Calculated properties

[LAK] tetragonal La2CH2 (I-4m2, No. 119): calculated band gap E_g = 0.00 eV
[GGA-PBEsol] Ruddlesden-Popper Sr2ZrO4 (I4/mmm), -0.5% uniaxial strain along [110]: volume = 15.2 Å^3/atom
[PBE+D3(BJ)] tetragonal SnS2 (P42/nmc, No. 137): lowest zone-centre optic mode frequency (negative when imaginary) = 40.95 cm^-1
[MACE-MPA-0 (machine-learned potential)] trigonal TaNbC (P3m1, No. 156), ordered P3m1 structure with 50% unlike-atom pairs: volume = 13.9 Å^3/atom